Calculated properties

Compound  Functional  Remark  Barrier height for holes going from the bottom layer to the top layer [eV]
2D heterostructure BiClTe/GaS  r2SCAN+rVV10 with HSE06 band edges  this method failed a lab check: barrier for holes  -0.860
PtTeS on PtTeSe  r2SCAN+rVV10 with HSE06 band edges  this method failed a lab check: barrier for holes  0.669
2D heterostructure ZrS2/PtS2  r2SCAN+rVV10 with HSE06 band edges  this method failed a lab check: barrier for holes  0.0711
MoSTe on PtTeSe  r2SCAN+rVV10 with HSE06 band edges  unreliable, as it has next to no gap; this method failed a lab check: barrier for holes  -0.671
2D heterostructure ZrS2/HfSe2  r2SCAN+rVV10 with HSE06 band edges  this method failed a lab check: barrier for holes  1.09
2D heterostructure PtSeS/WSSe  r2SCAN+rVV10 with HSE06 band edges  this method failed a lab check: barrier for holes  1.40
2D heterostructure PdSe2/PtTe2  r2SCAN+rVV10 with HSE06 band edges  this method failed a lab check: barrier for holes  1.32
2D heterostructure W0.5Mo0.5Se2/PtS2  r2SCAN+rVV10 with HSE06 band edges  this method failed a lab check: barrier for holes  -1.38
2D heterostructure ZrS2/PtTeS  r2SCAN+rVV10 with HSE06 band edges  this method failed a lab check: barrier for holes  0.497
2D heterostructure SnS2/SiH  r2SCAN+rVV10 with HSE06 band edges  unreliable, as it has next to no gap; this method failed a lab check: barrier for holes  1.83
Mo0.25W0.75S2 on MoS2  r2SCAN+rVV10 with HSE06 band edges  this method failed a lab check: barrier for holes  -0.285
2D heterostructure ZrSe2/SiH  r2SCAN+rVV10 with HSE06 band edges  this method failed a lab check: barrier for holes  0.461
MoTe2 on MoSSe  r2SCAN+rVV10 with HSE06 band edges  this method failed a lab check: barrier for holes  -0.506
2D heterostructure WSSe/ZrSe2  r2SCAN+rVV10 with HSE06 band edges  this method failed a lab check: barrier for holes  -0.709
2D heterostructure MoSe2/WTeSe  r2SCAN+rVV10 with HSE06 band edges  this method failed a lab check: barrier for holes  0.212
2D heterostructure ZrSSe/PdSe2  r2SCAN+rVV10 with HSE06 band edges  this method failed a lab check: barrier for holes  0.262
BiOBr on WSi2N4  r2SCAN+rVV10 with HSE06 band edges  this method failed a lab check: barrier for holes  2.28
PtSeS on ZrS2  r2SCAN+rVV10 with HSE06 band edges  this method failed a lab check: barrier for holes  -0.248
2D heterostructure WSSe/PdS2  r2SCAN+rVV10 with HSE06 band edges  this method failed a lab check: barrier for holes  -0.958
InSe on PdSe2  r2SCAN+rVV10 with HSE06 band edges  this method failed a lab check: barrier for holes  0.521
2D heterostructure BiOBr/CdI2  r2SCAN+rVV10 with HSE06 band edges  this method failed a lab check: barrier for holes  1.27
2D heterostructure PtSeS/PdSe2  r2SCAN+rVV10 with HSE06 band edges  this method failed a lab check: barrier for holes  0.585
2D heterostructure WTeS/PtTe2  r2SCAN+rVV10 with HSE06 band edges  this method failed a lab check: barrier for holes  1.35
MoO3 on PtO2  r2SCAN+rVV10 with HSE06 band edges  this method failed a lab check: barrier for holes  1.25